Task: estimate the Boltzmann equation in r²SCAN result for LuMg6NaS8 (P-3m1, no. 164) (temperature: 300).
Answer: direction-averaged lattice contribution to the thermal conductivity at 300 K from Boltzmann transport theory at the r2SCAN level 8.73 W/m·K, κ_lat along the lowest-conductivity axis (T = 300 K, r²SCAN) 2.00 W/m·K, ratio of the largest to the smallest principal lattice thermal conductivity at 300 K calculated with r2SCAN 6, mean relative phonon linewidth at 300 K (r2SCAN) 1.1 % and off-diagonal share of the lattice thermal conductivity at 300 K from r2SCAN Boltzmann transport 2.29 %

Q: What does r²SCAN+U give for MnNbO4 (P-1, no. 2)?
A: The incompressibility is 162 GPa.

Q: What does r²SCAN give for Al2BiTe4 (P4/nnc, no. 126)?
A: The volume per atom is 34.8 A^3/atom.

Q: What does r²SCAN give for AcMgSb2 (Pbcm, no. 57)?
A: The vF (rms) is 8.01 10⁵ m/s, the a-axis plasma energy ħω_p is 0.80 eV, the Drude plasma frequency for E ∥ b is 1.10 eV, the intraband plasma frequency for c-axis polarisation is 4.92 eV and the ratio of the largest to the intermediate plasma frequency (r2SCAN) is 4.5.

Task: estimate the HSE result for As2BaCdMg (P4/nmm, no. 129) (carriers: both).
Answer: effective mass m* of electrons along the axis of smallest mass from the HSE06 hybrid functional 0.23 m_e, HSE06 electron effective mass along the heaviest direction 2.23 m_e, assured electron density-of-states effective mass (HSE06) 0.46 m_e, Nv*K* (electrons, HSE06) 1.7, assured electron Fermi-surface complexity factor Nv*K* at the HSE06 level 1.7 and minimum same-k energy spacing from the lowest conduction band to the next near the conduction band minimum in HSE06 0.06 eV

Q: What does r²SCAN+D4 give for CuF7GaSc (P-1, no. 2)?
A: The total magnetic moment per atom is 0.00 μ_B/atom.

Task: estimate the r²SCAN result for O7V2Zr (R-3, no. 148).
Answer: volume per atom 19.4 A^3/atom

Q: What does HSE give for Bi2F2S5Sr3 (Imm2, no. 44)?
A: The total magnetic moment per atom is 0.00 μ_B/atom.

Q: What does r²SCAN give for a (0001)-oriented Ca3N8Ta4 surface (R-3m, no. 166)?
A: The specific surface energy is 1.33 J/m².

Q: What does r²SCAN give for BeN2Ti (Pna21, no. 33)?
A: The total magnetic moment per atom is 0.00 μ_B/atom.

Q: What does AMSET without the carriers' screening of phonons (r²SCAN's bands fitted to HSE06's, with spin-orbit coupling) give for InS (Pnnm, no. 58) (temperature: 600, bands: hse06, carriers: electrons, doping: 19)?
A: The n-type Seebeck coefficient S (10¹⁹ cm⁻³, 600 K, AMSET) is -316 uV/K, the peak n-type thermoelectric power factor S²σ at 600 K from AMSET is 5.9 μW/(cm K²), the n-type PF_max at 600 K (AMSET, best axis) is 7.5 μW/(cm K²), the best-to-worst-axis S²σ ratio at 600 K from AMSET, at the electron concentration that maximizes the best-axis S²σ is 1.9 and the ZT at optimal n-type doping (T = 600 K, assumed κL) is 0.29.

Q: What does Boltzmann equation in r²SCAN give for O7Sm3V (P21/c, no. 14) (temperature: 300)?
A: The mean phonon thermal conductivity at 300 K calculated with the r2SCAN functional is 2.67 W/m·K, the smallest eigenvalue of the κL tensor at 300 K (r2SCAN-BTE) is 2.10 W/m·K, the lattice thermal conductivity anisotropy ratio κ_max/κ_min at 300 K (BTE, r2SCAN) is 1.57, the mean relative phonon linewidth at 300 K (r2SCAN) is 2.4 % and the off-diagonal share of the lattice thermal conductivity at 300 K from r2SCAN Boltzmann transport is 17.57 %.

Task: estimate the r²SCAN+rVV10 result for RhPdIn2 (P4/mmm).
Answer: enthalpy of formation -0.54 eV/atom

Task: estimate the r²SCAN result for MgSbZr (I4/mmm, no. 139).
Answer: density 5.59 g cm⁻³, formation energy with respect to competing phases 49 meV per atom, cohesive energy per atom 3.90 eV/atom and DOS at EF 0.47 per eV per atom

Q: What does r²SCAN+rVV10 give for a (100)-oriented BiIn4Te3 surface (Pm-3m, no. 221)?
A: The specific surface energy is 0.39 J/m².

Q: What does r²SCANh give for O6TaTiY (P-3, no. 147)?
A: The calculated Eg (direct) is 4.87 eV, the calculated band gap including spin-orbit coupling is 4.83 eV, the density is 6.18 g cm⁻³ and the formation energy with respect to competing phases is 33 meV per atom.